1. LaZnIn4 (P21/m): r2SCAN meta-GGA La 5d orbital occupancy per atom 2.3, band center ε_5d − E_F of occupied La states -2.32 eV, La 4f orbital occupancy per atom 0.2, band center ε_4f − E_F of occupied La states -1.12 eV, Zn 3d orbital occupancy per atom 9.9, band center ε_3d − E_F of occupied Zn states -8.07 eV
2. K2MgHfS4 (P2/m): r2SCAN meta-GGA K 3p orbital occupancy per atom 6.0, centroid of the occupied K 3p PDOS (E_VBM = 0) -13.25 eV, Hf 5d orbital occupancy per atom 2.5, S 3p orbital occupancy per atom 5.1, centroid of the occupied S 3p PDOS (E_VBM = 0) -1.85 eV
3. Fr2TlFeO4 (I-4): r2SCAN+U Tl 6s orbital occupancy per atom 0.8, centroid of the occupied Tl 6s PDOS (E_VBM = 0) -5.35 eV, Tl 6p orbital occupancy per atom 0.9, centroid of the occupied Tl 6p PDOS (E_VBM = 0) -3.15 eV, Fe 3d orbital occupancy per atom 5.7, centroid of the occupied Fe 3d PDOS (E_VBM = 0) -4.72 eV
4. ScNi6Ge6 (P6/mmm): r2SCAN meta-GGA Ge 4p orbital occupancy per atom 2.9, band center ε_4p − E_F of occupied Ge states -4.34 eV
5. Mg2Pd3Au4 (C2/m): r2SCAN meta-GGA Pd 4d orbital occupancy per atom 9.5, band center ε_4d − E_F of occupied Pd states -2.55 eV, Au 5d orbital occupancy per atom 9.8, band center ε_5d − E_F of occupied Au states -4.56 eV
6. Cm2WN4 (Fddd): r2SCAN meta-GGA N 2p orbital occupancy per atom 4.0, centroid of the occupied N 2p PDOS (E_VBM = 0) -2.52 eV
7. CsRbSnSe3 (C2/m): r2SCAN+rVV10 Sn 5p orbital occupancy per atom 2.1, Se 4p orbital occupancy per atom 4.8, centroid of the occupied Se 4p PDOS (E_VBM = 0) -1.16 eV
8. Mg6InGa5 (Immm): r2SCAN meta-GGA Ga 4p orbital occupancy per atom 2.8, band center ε_4p − E_F of occupied Ga states -3.04 eV
9. HoB4 (P4/mbm): r2SCAN meta-GGA Ho 5d orbital occupancy per atom 1.9, band center ε_5d − E_F of occupied Ho states -4.19 eV, B 2p orbital occupancy per atom 2.5, band center ε_2p − E_F of occupied B states -5.42 eV
10. K3NpSn2Se6 (C2/m): r2SCAN+rVV10 K 3p orbital occupancy per atom 6.0, band center ε_3p − E_F of occupied K states -14.10 eV, Np 6d orbital occupancy per atom 2.3, Np 5f orbital occupancy per atom 3.9, band center ε_5f − E_F of occupied Np states -1.25 eV, Sn 5s orbital occupancy per atom 1.8
11. Zr5Co2Ge (I4/mcm): r2SCAN meta-GGA Zr 4d orbital occupancy per atom 3.1, band center ε_4d − E_F of occupied Zr states -1.88 eV, Co 3d orbital occupancy per atom 7.9, band center ε_3d − E_F of occupied Co states -1.96 eV, Ge 4s orbital occupancy per atom 1.4, band center ε_4s − E_F of occupied Ge states -8.98 eV
12. PrCuIn (P-62m): r2SCAN meta-GGA In 5p orbital occupancy per atom 2.4, band center ε_5p − E_F of occupied In states -2.16 eV
13. BaCu3GaS4 (P3221): r2SCAN meta-GGA Ba 5p orbital occupancy per atom 6.0, centroid of the occupied Ba 5p PDOS (E_VBM = 0) -12.91 eV, Cu 3d orbital occupancy per atom 9.8, centroid of the occupied Cu 3d PDOS (E_VBM = 0) -1.90 eV, Ga 4s orbital occupancy per atom 1.0, centroid of the occupied Ga 4s PDOS (E_VBM = 0) -8.49 eV
14. BiSc4N3 (P63/mmc): r2SCAN meta-GGA N 2p orbital occupancy per atom 4.2, band center ε_2p − E_F of occupied N states -4.29 eV
15. SnIrS (P21/c): r2SCAN meta-GGA S 3p orbital occupancy per atom 4.5, centroid of the occupied S 3p PDOS (E_VBM = 0) -4.67 eV
16. USCl3 (Imma): r2SCAN+rVV10 U 6d orbital occupancy per atom 2.5, U 5f orbital occupancy per atom 2.8, centroid of the occupied U 5f PDOS (E_VBM = 0) -0.97 eV, S 3p orbital occupancy per atom 4.2, centroid of the occupied S 3p PDOS (E_VBM = 0) -1.41 eV, Cl 3p orbital occupancy per atom 5.2
17. Tl2AsCl5 (I4mm): r2SCAN+rVV10 Tl 6s orbital occupancy per atom 2.0, centroid of the occupied Tl 6s PDOS (E_VBM = 0) -3.06 eV, Tl 6p orbital occupancy per atom 0.7, As 4s orbital occupancy per atom 1.9, centroid of the occupied As 4s PDOS (E_VBM = 0) -9.21 eV, As 4p orbital occupancy per atom 2.3
18. ScGa (P4/mmm): r2SCAN meta-GGA Sc 3d orbital occupancy per atom 1.9, band center ε_3d − E_F of occupied Sc states -1.88 eV, Ga 4s orbital occupancy per atom 1.2, band center ε_4s − E_F of occupied Ga states -6.65 eV, Ga 4p orbital occupancy per atom 2.4, band center ε_4p − E_F of occupied Ga states -2.65 eV
19. Ba2SrZn6 (P6/mmm): r2SCAN meta-GGA Ba 5p orbital occupancy per atom 6.0, band center ε_5p − E_F of occupied Ba states -13.87 eV, Zn 3d orbital occupancy per atom 10, band center ε_3d − E_F of occupied Zn states -7.37 eV
20. Y2Ga3Ge2 (C2/m): r2SCAN meta-GGA Ge 4s orbital occupancy per atom 1.3, band center ε_4s − E_F of occupied Ge states -8.92 eV, Ge 4p orbital occupancy per atom 2.8, band center ε_4p − E_F of occupied Ge states -3.34 eV
21. PbCdTeO6 (P-31c): r2SCAN meta-GGA Pb 6s orbital occupancy per atom 0.9, centroid of the occupied Pb 6s PDOS (E_VBM = 0) -6.91 eV, Pb 6p orbital occupancy per atom 0.9, centroid of the occupied Pb 6p PDOS (E_VBM = 0) -3.41 eV, Cd 4d orbital occupancy per atom 9.9, centroid of the occupied Cd 4d PDOS (E_VBM = 0) -5.91 eV
22. Li3Sr3Ni4N4 (Immm): r2SCAN meta-GGA Ni 3d orbital occupancy per atom 8.7, band center ε_3d − E_F of occupied Ni states -2.40 eV, N 2p orbital occupancy per atom 4.6, band center ε_2p − E_F of occupied N states -4.52 eV
23. Pd3Zn7 (C2/m): r2SCAN meta-GGA Pd 4d orbital occupancy per atom 9.6, band center ε_4d − E_F of occupied Pd states -3.49 eV, Zn 3d orbital occupancy per atom 10, band center ε_3d − E_F of occupied Zn states -7.76 eV
24. Ni2CuAl3 (P4/mmm): r2SCAN meta-GGA Ni 3d orbital occupancy per atom 9.0, band center ε_3d − E_F of occupied Ni states -2.48 eV, Cu 3d orbital occupancy per atom 9.7, band center ε_3d − E_F of occupied Cu states -4.30 eV, Al 3p orbital occupancy per atom 2.5, band center ε_3p − E_F of occupied Al states -4.66 eV
25. CaMg2Cl6·12H2O (R-3): r2SCAN+rVV10 O 2p orbital occupancy per atom 5.1, centroid of the occupied O 2p PDOS (E_VBM = 0) -3.46 eV, H 1s orbital occupancy per atom 0.4, centroid of the occupied H 1s PDOS (E_VBM = 0) -6.39 eV, Cl 3p orbital occupancy per atom 5.7, centroid of the occupied Cl 3p PDOS (E_VBM = 0) -0.49 eV
26. InCrO4Cl (C2/m): r2SCAN meta-GGA Cl 3p orbital occupancy per atom 5.3, centroid of the occupied Cl 3p PDOS (E_VBM = 0) -1.27 eV, O 2p orbital occupancy per atom 4.7, centroid of the occupied O 2p PDOS (E_VBM = 0) -2.15 eV
27. yttrium oxytelluride (Fddd): r2SCAN meta-GGA Te 5p orbital occupancy per atom 4.7, centroid of the occupied Te 5p PDOS (E_VBM = 0) -1.75 eV
28. Cs2LiMn(CN)6 (Fm-3m): r2SCAN meta-GGA Cs 5p orbital occupancy per atom 6.0, centroid of the occupied Cs 5p PDOS (E_VBM = 0) -8.28 eV, Mn 3d orbital occupancy per atom 5.5, centroid of the occupied Mn 3d PDOS (E_VBM = 0) -3.25 eV, C 2p orbital occupancy per atom 2.6, centroid of the occupied C 2p PDOS (E_VBM = 0) -4.34 eV
29. Tl3O4 (Fd-3m): r2SCAN meta-GGA Tl 6s orbital occupancy per atom 0.9, band center ε_6s − E_F of occupied Tl states -6.42 eV, Tl 6p orbital occupancy per atom 0.7, band center ε_6p − E_F of occupied Tl states -4.35 eV, O 2p orbital occupancy per atom 4.8, band center ε_2p − E_F of occupied O states -3.93 eV
30. C6H5FN2O4 (Pc): r2SCAN+rVV10 C 2p orbital occupancy per atom 2.1, centroid of the occupied C 2p PDOS (E_VBM = 0) -6.09 eV, H 1s orbital occupancy per atom 0.5, centroid of the occupied H 1s PDOS (E_VBM = 0) -6.56 eV, O 2p orbital occupancy per atom 4.6, centroid of the occupied O 2p PDOS (E_VBM = 0) -3.75 eV
31. Sr2PdSi3 (P6/mmm): r2SCAN meta-GGA Pd 4d orbital occupancy per atom 9.5, band center ε_4d − E_F of occupied Pd states -3.21 eV, Si 3p orbital occupancy per atom 3.3, band center ε_3p − E_F of occupied Si states -2.66 eV
32. RhPdCuZn (F-43m): r2SCAN meta-GGA Rh 4d orbital occupancy per atom 8.7, band center ε_4d − E_F of occupied Rh states -1.83 eV, Pd 4d orbital occupancy per atom 9.5, band center ε_4d − E_F of occupied Pd states -2.82 eV, Cu 3d orbital occupancy per atom 9.7, band center ε_3d − E_F of occupied Cu states -2.24 eV